Computed values

We ran DFT (LDA) on Ge3Sn2SeTe4 (Imm2) (remark: doubtful: the gap is so narrow that the bands may be crossed or inverted) and found that its theoretical direct band gap is 0.085 eV.
We ran r2SCAN+rVV10 on C10HgMn2O10 (P-1) ((010)-plane biaxial strain: +1.5%) and found that its softest optical mode frequency at q = 0 (negative if unstable) is 48.22 cm^-1.
We ran HSEsol on Zn4CoIr7 (C2) and found that its theoretical bandgap energy is 0.00 eV.
We ran DFT-HSE06 on Cs2AlH4F (P4/mmm) and found that its theoretical bandgap energy is 2.79 eV.
When Ag3GeS4 (Pmn21) is calculated with PET-MAD-S 1.6 (machine-learned potential), the Hill shear modulus is 7.44 GPa, the Young's modulus (Voigt–Reuss–Hill average) is 21.23 GPa, the Poisson's ratio (Hill) is 0.427, the aggregate compressional wave velocity V_P is 3.473 km s⁻¹, the S-wave velocity of the polycrystalline material is 1.238 km s⁻¹ and the Debye temperature derived from elastic moduli is 148.5 K.
We ran HSE06+D3(BJ) on C3H3N7S3 (P-1) (remark: doubtful) and found that its hole eff. mass (directional harmonic avg.) is 5.632 mₑ.
When MnAl (Pm-3m) (+1.6% biaxial strain in the (001) plane) is calculated with MS1, the average volume per atom is 12.8 Å³ per atom.
We ran DFT-HSE06 on SrZrPI (R3m) (remark: doubtful: the average over energy may be far from the value at the Fermi level itself, and can even change the other way) and found that its density of states within about 0.2 eV of the Fermi energy is 0.186 states/eV per atom.
We ran r2SCAN+D4 on Al6Se5S (P3m1) and found that its effective mass of electrons is 0.50 mₑ.
We ran WC on NaCl-type gallium telluride (under 2 GPa pressure) and found that its density of states within about 0.2 eV of the Fermi energy is 0.387 states/eV per atom and its mean Fermi velocity ⟨v_F⟩ is 11.76 10⁵ m/s.
We ran DFT-PBEsol on TiTa4Mn5 (P4/mmm) and found that its average volume per atom is 13.6 Å³ per atom.
When Fe4AuGeC2 (P-6m2) is calculated with DFT-PBEsol, the heat of formation is 0.01 eV/atom.
When Ba2SrRuSe6 (R-3) is calculated with TM (remark: doubtful: it includes the strain energy of another functional's geometry), the heat of formation is -1.11 eV/atom.
When GaAl5P6 (P31m) (ε_[11-20] = -0.5%, uniaxial) is calculated with DFT-PBEsol, the energy difference ΔE with respect to the unstrained lattice is 0.208 meV atom⁻¹ and the uniaxial stress σ (positive in tension) is -0.624 GPa.
When Ag3AuSb4Te4 (P1) (ordered, space group P1) is calculated with PET-OMat-S (machine-learned potential), the energy relative to the Cm ordering is 0.156 meV atom⁻¹.
When Zr4FeN2 (Cmcm) (spins alternating (001) planes) is calculated with DFT-r2SCAN (remark: doubtful: it includes the strain energy of another functional's geometry), the energy relative to the ferromagnetically initialized state is 4.85 meV per Fe atom.